{"compound": "Al2As4HgSi", "space_group": "I-42m", "system": "temperature: 300, grain: 50", "method": "Boltzmann equation in the hybrid HSE06", "orientationally averaged κ_ph at T = 300 K from the BTE with HSE06 force constants [W/m-K]": 8.71, "lowest principal lattice thermal conductivity (LTC) at 300 K from an HSE06 phonon BTE calculation [W/m-K]": 8.06, "max-to-min anisotropy ratio of the phonon thermal conductivity at 300 K from HSE06 BTE calculations": 1.12, "HSE06-BTE average phonon linewidth normalized by frequency at 300 K [%]": 0.66, "HSE06 BTE fraction of phonon thermal conductivity arising from intermode tunneling at 300 K [%]": 0.84, "HSE06 mean lattice thermal conductivity κ_lat at 300 K including boundary scattering in 50 nm grains [W/m-K]": 3.3}